DFT results

amorphous HfSiO4 network, reaction Hf-O + H2S → Hf-SH + H-O of one molecule with one Hf-O bond, representative Hf–O bond of 2.07 Å, attacked Hf 6-coordinated by O, leaving O bonded to 1 Si and 2 Hf at 100° and 141° to the bond, transition state by r2SCAN+rVV10 (remark: a learned potential made the glass; the attacked bond doesn't fully break) → Bader charge on the attacked Hf atom 2.63 e, net Bader charge on the departing O -1.39 e, Bader charge of the molecule-derived S -0.36 e, Bader charge q(H) of the transferred atom 0.45 e
amorphous Hf2Si2O5N2 network, reaction Hf-O + HBr → Hf-Br + H-O of one molecule with one Hf-O bond, at one 2.09 Å bond picked as typical, with the attacked Hf bonded to 5 O and 2 N, and the leaving O to 3 Hf at angles of 99° and 132° to the bond, before the molecule comes by r2SCAN+rVV10 (remark: a learned potential made the glass) → Bader charge on the attacked Hf atom 2.56 e, net Bader charge on the departing O -1.30 e